Calculated properties

1. CdMgSSe [R3m], (11-20) surface, 8.3 Å film: r2SCAN meta-GGA VBM depth below vacuum 6.4 eV
2. CuPt-ordered GaInAs₂(112̄0), 6.3 Å film: DFT (PBE) VBM depth below vacuum 5.0 eV
3. Al₂PAs(112̄0) [R3m, no. 160], 7.9 Å film: r2SCAN meta-GGA VBM depth below vacuum 5.8 eV
4. AlInB₂Sb₄(010) [Cm, no. 8], 6.1 Å film: r2SCAN meta-GGA VBM depth below vacuum 4.0 eV